Compound & Space group & Case & Method & Remark & Formation energy ΔE$_f$ with the Fermi level at the center of the bandgap [eV] & Equilibrium charge state for a mid-gap Fermi level [e] \\
\hline
InAl$_7$N$_8$ & Cm, monoclinic & Ce substituting for Al (Ce$_{Al}$), ordered compound, not a random alloy, Wyckoff site 2a, 4 × N at d$_{avg}$ = 1.91 Å, Δμ$_i$ = 0 for every element i (relative to the pure element) & r2SCAN with HSE06 band edges & not converged with the cell's size; not checked against measurements & 1.88 & 1 \\